DFT results

Cu2MgZnP4O14 (C2, no. 5) was studied in PBEsol (remark: doubtful: two programs disagree under PBEsol), where its maximum local spin moment equals 0.662 Bohr magnetons and its enthalpy of mixing ΔH_mix from the C2/c end members CuZnP2O7 and CuMgP2O7 equals -0.692 meV atom⁻¹.
Within PET-OMat-S (machine-learned potential), MgYRh2SnSi (C2/m, no. 12) is found to have a bulk modulus B0 of 97 GPa.
Within PBEsol, the (100) surface of Zr2MoN3 (C2/m) (17.1 Å film) is found to have an E_surf of 2.47 J m-2.
a PtPdAgB(11-20) slab (R3m, no. 160) (9.2 Å thin film) was studied in MGGAC, where its electronic density of states near the Fermi level (within about 0.2 eV) equals 0.291 states/eV per atom.
The (110) surface of Li2CaI4 (C2/m) (8.6 Å film) was studied in HSE12s, where its conduction band minimum below the vacuum level equals 2.29 eV.
RuAl6Si2 (P-62m, no. 189) was studied in MS1 (remark: doubtful: it includes the strain energy of another functional's geometry), where its E_form equals -0.16 eV atom⁻¹.
Within PBEsol, Fr3RbAg4 (Pmmm) is found to have a volume of 40.0 Å³ per atom.
A15 Nb3Si (Pm-3n) was studied in HISS, where its electronic density of states near the Fermi level (within about 0.4 eV) equals 0.861 states/eV per atom.
Within r2SCAN+D3(BJ), neutral antisite scandium on the indium sublattice (Sc(In)) (site 1 of 2) in YSc3In2N6 (P3m1, no. 156) (48-atom supercell, referenced to the pure elements) is found to have a formation energy E_f of -4.31 eV.
Within r2SCAN+rVV10, MgSnAt4 (C2/m) is found to have an effective mass of electrons of 0.28 mₑ.
Ru2AuAl3 (P4/mmm, no. 123) was studied in r2SCAN, where its electronic density of states near the Fermi level (within about 0.2 eV) equals 0.215 states/eV per atom.
an In2GeSTe2(110) slab (I4mm, no. 107) (8.9 Å thin film) was studied in LDA (remark: doubtful: it includes the strain energy of another functional's geometry), where its E_surf equals 0.34 J m-2.